First-principles data

Formula; Case; Theory; Remark; Shortest Ru–Al bond length [Å]; Ru-Al bond length (max) [Å]; Shortest Ru-Ru bond distance [Å]; Upper end of the Ru–Ru bond-length range [Å]; d(Ru–Ru) to the adsorbate [Å]
pristine RuAl(110); "surface Ru atom (bonded to 6 Al and 4 Ru, and to Ru of the adsorbate; 0.1 Å above the adsorbate-free surface's top heavy atom) beside intact adsorbed RuCp2, coverage 1.00 × 10¹⁴ cm⁻²"; r²SCAN+rVV10; "partly dissociated, with a bond stretched by over 18%; at best metastable, as a reacted form is lower"; 2.50; 2.60; 3.03; 3.08; 3.23